Computed values

SrLaTi2O6 (space group Pc) was studied in r²SCAN+U, where its absolute value of eQV_zz/h at the lanthanum nucleus equals 45.9 MHz and its highest La NQR frequency equals 9.52 MHz. Within r²SCAN+U, Mn3O2F4 (space group P21/c, #14) is found to have a net magnetization of 1.44 Bohr magnetons per atom. MgIrGa2 (space group Cmcm, #63) was studied in r²SCAN, where its modulus of elasticity in shear equals 36.5 GPa, its Young's modulus E equals 98.0 GPa, its Poisson's ratio σ equals 0.34, its volumetric mass density equals 8.84 g/cm³, its bulk modulus under hydrostatic loading equals 103 GPa and its Ranganathan–Ostoja-Starzewski anisotropy index equals 3.0. Within r²SCAN+U, MnSbO4 (space group Cmmm, #65) is found to have an effective mass of holes in the b direction of 1.9 m_e, a hole eff. mass (a direction) of 6.1 m_e and a hole effective mass along the c axis of 8.2 m_e. Within r²SCAN, RbKAgF6 (space group Cm, #8) is found to have a net magnetization of 0.00 Bohr magnetons per atom. Within r²SCAN, Sc6Ag5Zn (space group Immm, #71) is found to have an average Bader charge of Sc of 1.53 e, an average Bader charge of Ag of -1.57 e and an average Bader charge of Zn of -1.35 e. NbFe4Ga (space group F-43m) was studied in r²SCAN, where its incompressibility equals 159 GPa. Within r²SCAN shifted to the HSE06 gap, RbLi6NbO6 (space group R-3m) is found to have a n(0) of 1.84, a clamped-ion dielectric permittivity ε(∞) of 3.40, a 589 nm refractive index of 1.88, a birefringence Δn at long wavelengths of 0.042, a double refraction for 589 nm light of 0.045 and a ν_d of 35. Within HSE06, NiAuF (space group Pmn21, #31) is found to have a calculated band gap E_g of 0.00 eV. Within r²SCAN, Cu2GeS3 (space group Imm2) is found to have an average Bader charge of Cu of 0.55 e, an average Bader charge of Ge of 1.29 e and an average Bader charge of S of -0.80 e. Y2Ir2In3 (space group C2/m) was studied in r²SCAN, where its d_NN(Ir–In) equals 2.72 angstrom and its d_NN(Y–Ir) equals 2.98 angstrom. Y13Sc3 (space group Amm2) was studied in r²SCAN, where its 44 component of the elastic stiffness tensor in Voigt notation equals 27.2 GPa, its 55 component of the elastic stiffness tensor in Voigt notation equals 26.7 GPa and its 66 component of the elastic stiffness tensor in Voigt notation equals 27.8 GPa. Within r²SCAN, Ca2Ni5B4 (space group C2/m, #12) is found to have a 11 component of the elastic stiffness tensor in Voigt notation of 283 GPa, a 12 component of the elastic stiffness tensor in Voigt notation of 89.7 GPa, a 13 component of the elastic stiffness tensor in Voigt notation of 84.1 GPa, a 22 component of the elastic stiffness tensor in Voigt notation of 243 GPa, a 23 component of the elastic stiffness tensor in Voigt notation of 77.9 GPa and a 33 component of the elastic stiffness tensor in Voigt notation of 232 GPa. Cs3HoY2S6 (space group C2/m, #12) was studied in r²SCAN+rVV10, where its m*_DOS (electrons) equals 1.2 m_e, its effective conduction band density of states (300 K) equals 3.2e+19 per cm³, its gap to the next-higher conduction band equals 0.58 eV, its hole eff. mass equals 1.0 m_e, its DOS effective mass m*_DOS (holes) equals 1.9 m_e and its hole effective density of states (Nv) at 300 K equals 6.8e+19 per cm³. Within r²SCAN, the 99Ru Mössbauer spectrum of Sc2Ni3Ru (space group R-3m) is found to have an isomeric shift of ruthenium referred to Ru metal of 0.18 mm/s, an eQV_zz(Ru) of -0.58 mm/s, an electric field gradient V_zz at Ru of -7.51 ×10²¹ V/m² and a η of the EFG at Ru of 0.00. C24H30Cd2N2O10 (space group P-1, #2) was studied in r²SCAN+rVV10 shifted to the HSE06 gap, where its energy at which direct absorption first reaches 1 per micrometre equals 5.38 eV, its calculated optical absorption onset relative to E_g equals 0.04 eV, its energy at which direct absorption first reaches 10 per micrometre equals 5.60 eV, its direct absorption coefficient at 589 nm equals 0.00 per μm and its ideal PCE at 0.5 μm absorber thickness (direct transitions only) equals 0.0 %.